Simulation summary

Q: What does r2SCAN+rVV10 give for a free-standing (001) film of 8 cation layers cut from polar orthorhombic (Pca21) ZrO2 (polar axis c, 1×2 cell, with 1 × (O²⁻ added on the positive face and O²⁻ taken off on the negative face) per 53 Å² cell) (remark: not checked against measurements)?
A: The average Bader charge on the cations of cation plane 7, counting from the surface with positive polarization charge is 2.67 e and the average Bader charge on the cations of cation plane 8, counting from the surface with positive polarization charge is 2.59 e.

Q: What does r2SCAN+rVV10 give for a free-standing (201) film of 7 cation layers cut from antipolar orthorhombic (Pbca) Hf0.5Zr0.5O2 (indexed on a 10.0 × 5.2 × 5.1 Å cell, Hf and Zr in alternate planes, bare) (remark: not checked against measurements)?
A: The mean Bader charge of the cations in cation layer 7 from the higher-vacuum-level face is 2.59 e.

Task: estimate the r2SCAN+rVV10 result for a slab model of the orthorhombic Pca21 HfO₂ (011) surface (free-standing, 8 cation layers) (polar axis c, with 1 × (O added as a peroxide) on each face per 37 Å² cell) (remark: not checked against measurements; it may have no barrier to the lower form; only metastable).
Answer: average Bader charge on the cations of cation plane 7, counting from the surface with positive polarization charge 2.66 e and average Bader charge on the cations of cation plane 8, counting from the surface with positive polarization charge 2.60 e